DFT results

| compound | case | method | remark | result |
|---|---|---|---|---|
| Co at the Σ7 (321)[-111] symmetric tilt grain boundary in fcc Rh | one solute atom per 0.81 nm² | PBEsol | the same calculation in r2SCAN missed its lab check | segregation energy from a substitutional site in bulk Rh (negative if bound) (most stable site) -0.33 eV |
| sulfur at the coincidence interface of rhodium (111) with silicon-terminated 3C-SiC(111) | substitutional on Rh (1.5 Å from the interface plane, one solute per 0.75 nm²), 4:3 commensurate cells, misorientation 30°, SiC strains 0.7% and 0.7% | r2SCAN | not checked against measurements; an idealized interface, with no sites tried inside the SiC | segregation energy from a substitutional site in bulk Rh (negative if bound) -0.67 eV |